First-principles data

Task: estimate the r²SCAN+U result for Ba4SrFe3O12 (Im-3m).
Answer: ΔEf -2.21 eV atom⁻¹

Task: estimate the r²SCAN result for MgPdTeO6 (P-31c).
Answer: bulk modulus B0 132 GPa